Calculated properties

TiSn3O8 [No. 12], temperature: 300 | Boltzmann equation in PET-MAD, on a structure that the potential relaxed and DFT didn't | average lattice thermal conductivity at 300 K from the Boltzmann transport equation with a machine-learned potential: 20.36 W/(m·K) | lattice contribution to the thermal conductivity at 300 K, maximum over all directions (Boltzmann transport, machine-learnt potential): 24.54 W/(m·K) | lowest principal lattice thermal conductivity (LTC) at 300 K from a phonon BTE calculation with a machine learning potential (MLP): 16.03 W/(m·K) | anisotropy factor κ_lat(max)/κ_lat(min) at T = 300 K from the BTE with MLIP force constants: 1.53 | isotropic average of κl at 300 K in the absence of isotopic disorder (MLFF-based Boltzmann transport calculation): 20.91 W/(m·K) | mean ratio of phonon linewidth to phonon frequency at 300 K from the Boltzmann equation with MLIP force constants: 1.30 %
CeZr7O16 [No. 1], temperature: 300 | Boltzmann equation in PET-OMat, on a structure that the potential relaxed and DFT didn't | average lattice thermal conductivity at 300 K from the Boltzmann transport equation with a machine-learned potential: 3.80 W/(m·K) | lattice contribution to the thermal conductivity at 300 K, maximum over all directions (Boltzmann transport, machine-learnt potential): 4.09 W/(m·K) | lowest principal lattice thermal conductivity (LTC) at 300 K from a phonon BTE calculation with a machine learning potential (MLP): 3.55 W/(m·K) | anisotropy factor κ_lat(max)/κ_lat(min) at T = 300 K from the BTE with MLIP force constants: 1.15 | isotropic average of κl at 300 K in the absence of isotopic disorder (MLFF-based Boltzmann transport calculation): 3.81 W/(m·K) | mean ratio of phonon linewidth to phonon frequency at 300 K from the Boltzmann equation with MLIP force constants: 2.79 %
CuTa2O6 [No. 14], temperature: 300 | Boltzmann equation in PET-OMat, on a structure that the potential relaxed and DFT didn't | average lattice thermal conductivity at 300 K from the Boltzmann transport equation with a machine-learned potential: 3.44 W/(m·K) | lattice contribution to the thermal conductivity at 300 K, maximum over all directions (Boltzmann transport, machine-learnt potential): 3.77 W/(m·K) | lowest principal lattice thermal conductivity (LTC) at 300 K from a phonon BTE calculation with a machine learning potential (MLP): 2.85 W/(m·K) | anisotropy factor κ_lat(max)/κ_lat(min) at T = 300 K from the BTE with MLIP force constants: 1.32 | isotropic average of κl at 300 K in the absence of isotopic disorder (MLFF-based Boltzmann transport calculation): 3.45 W/(m·K) | mean ratio of phonon linewidth to phonon frequency at 300 K from the Boltzmann equation with MLIP force constants: 3.87 %
CuZn2GaTe4 [I-42m], temperature: 300 | Boltzmann equation in PET-MAD, on a structure that the potential relaxed and DFT didn't | average lattice thermal conductivity at 300 K from the Boltzmann transport equation with a machine-learned potential: 12.90 W/(m·K) | lattice contribution to the thermal conductivity at 300 K, maximum over all directions (Boltzmann transport, machine-learnt potential): 12.99 W/(m·K) | lowest principal lattice thermal conductivity (LTC) at 300 K from a phonon BTE calculation with a machine learning potential (MLP): 12.85 W/(m·K) | anisotropy factor κ_lat(max)/κ_lat(min) at T = 300 K from the BTE with MLIP force constants: 1.01 | isotropic average of κl at 300 K in the absence of isotopic disorder (MLFF-based Boltzmann transport calculation): 13.26 W/(m·K) | mean ratio of phonon linewidth to phonon frequency at 300 K from the Boltzmann equation with MLIP force constants: 1.00 %
BiGeAsO6 [No. 149], temperature: 300 | Boltzmann equation in PET-MAD, on a structure that the potential relaxed and DFT didn't | average lattice thermal conductivity at 300 K from the Boltzmann transport equation with a machine-learned potential: 6.91 W/(m·K) | lattice contribution to the thermal conductivity at 300 K, maximum over all directions (Boltzmann transport, machine-learnt potential): 7.67 W/(m·K) | lowest principal lattice thermal conductivity (LTC) at 300 K from a phonon BTE calculation with a machine learning potential (MLP): 5.40 W/(m·K) | anisotropy factor κ_lat(max)/κ_lat(min) at T = 300 K from the BTE with MLIP force constants: 1.42 | isotropic average of κl at 300 K in the absence of isotopic disorder (MLFF-based Boltzmann transport calculation): 6.96 W/(m·K) | mean ratio of phonon linewidth to phonon frequency at 300 K from the Boltzmann equation with MLIP force constants: 1.40 %
ZnPtO3 [No. 148], temperature: 300 | Boltzmann equation in PET-MAD, on a structure that the potential relaxed and DFT didn't | average lattice thermal conductivity at 300 K from the Boltzmann transport equation with a machine-learned potential: 9.96 W/(m·K) | lattice contribution to the thermal conductivity at 300 K, maximum over all directions (Boltzmann transport, machine-learnt potential): 11.89 W/(m·K) | lowest principal lattice thermal conductivity (LTC) at 300 K from a phonon BTE calculation with a machine learning potential (MLP): 6.11 W/(m·K) | anisotropy factor κ_lat(max)/κ_lat(min) at T = 300 K from the BTE with MLIP force constants: 1.95 | isotropic average of κl at 300 K in the absence of isotopic disorder (MLFF-based Boltzmann transport calculation): 10.09 W/(m·K) | mean ratio of phonon linewidth to phonon frequency at 300 K from the Boltzmann equation with MLIP force constants: 1.17 %
ZnSnTeO6 [No. 149], temperature: 300 | Boltzmann equation in PET-MAD, on a structure that the potential relaxed and DFT didn't | average lattice thermal conductivity at 300 K from the Boltzmann transport equation with a machine-learned potential: 14.44 W/(m·K) | lattice contribution to the thermal conductivity at 300 K, maximum over all directions (Boltzmann transport, machine-learnt potential): 15.43 W/(m·K) | lowest principal lattice thermal conductivity (LTC) at 300 K from a phonon BTE calculation with a machine learning potential (MLP): 13.94 W/(m·K) | anisotropy factor κ_lat(max)/κ_lat(min) at T = 300 K from the BTE with MLIP force constants: 1.11 | isotropic average of κl at 300 K in the absence of isotopic disorder (MLFF-based Boltzmann transport calculation): 14.85 W/(m·K) | mean ratio of phonon linewidth to phonon frequency at 300 K from the Boltzmann equation with MLIP force constants: 1.31 %
K2Cu4O3 [No. 119], temperature: 300, grain: 20 | Boltzmann equation in PET-MAD, on a structure that the potential relaxed and DFT didn't | average lattice thermal conductivity at 300 K from the Boltzmann transport equation with a machine-learned potential: 0.83 W/(m·K) | lattice contribution to the thermal conductivity at 300 K, maximum over all directions (Boltzmann transport, machine-learnt potential): 1.12 W/(m·K) | lowest principal lattice thermal conductivity (LTC) at 300 K from a phonon BTE calculation with a machine learning potential (MLP): 0.69 W/(m·K) | anisotropy factor κ_lat(max)/κ_lat(min) at T = 300 K from the BTE with MLIP force constants: 1.63 | isotropic average of κl at 300 K in the absence of isotopic disorder (MLFF-based Boltzmann transport calculation): 0.84 W/(m·K) | mean ratio of phonon linewidth to phonon frequency at 300 K from the Boltzmann equation with MLIP force constants: 3.00 %